Computed values

At the r²SCAN level, Pd2PuSi2 (space group I4/mmm) shows a largest spin moment within a sphere of 4.90 μB.
According to r²SCAN, β-copper(II) orthovanadate has a largest spin moment within a sphere of 0.65 μB, a mean spin splitting in the top 1 eV of filled states of 0.023 eV, a mean spin splitting in the bottom 1 eV of empty states of 0.019 eV and a best other order less best altermagnet of 0.1 meV per magnetic atom.
According to r²SCAN+U, MnLaGeO5 (space group P-1) has a largest spin moment within a sphere of 3.32 μB.
Measurements on NpSb2 (Cmce) find an ordered moment of 1.9 μB (LaSb2 type, for Np). At the r²SCAN+rVV10 level, NpSb2 (space group Cmce) shows a largest spin moment within a sphere of 3.75 μB, a mean spin splitting in the top 1 eV of filled states of 0.013 eV, a mean spin splitting in the bottom 1 eV of empty states of 0.019 eV, a largest spin polarisation of a current of 7 % and a best other order less best altermagnet of 2.5 meV per magnetic atom.
At the r²SCAN level, Sn5GaMn6Sc (space group P-6m2) shows a largest spin moment within a sphere of 3.57 μB and a best other order less best altermagnet of -53 meV per magnetic atom.
At the r²SCAN level, CoLa2Si (space group Amm2) shows a largest spin moment within a sphere of 1.28 μB.
According to r²SCAN+U+rVV10, TaVBr6 (space group P-31m) has a largest spin moment within a sphere of 2.40 μB.
At the r²SCAN level, Au6Pd5V (space group Cmmm) shows a largest spin moment within a sphere of 2.19 μB.
According to r²SCAN, ZnFeMn6N2 (space group P4/mmm) has a largest spin moment within a sphere of 3.91 μB.
According to r²SCAN, NpMgLi2S4 (space group P2/m) has a largest spin moment within a sphere of 2.91 μB.
At the r²SCAN+U+rVV10 level, Rb3Cu2Cl7 (space group Ccce) shows a largest spin moment within a sphere of 0.54 μB and a best other order less best altermagnet of -15 meV per magnetic atom.
At the r²SCAN level, Os2MgSr3O9 (space group P-3m1) shows a largest spin moment within a sphere of 1.13 μB.